Calculated properties

Task: estimate the r²SCAN result for Co21Sn2B6 (Fm-3m) (remark: the magnetic order is undecided).
Answer: largest atomic magnetic moment 2.13 μB, saturation magnetization 1.08 T and magnitude of the spin polarisation P at the Fermi energy 51 %
Measurements on Co21Sn2B6 (Fm-3m) find a saturation moment per atom of 0.514 μB (tau (Cr23C6 type), per Co atom, extrapolated to 0 K and infinite field).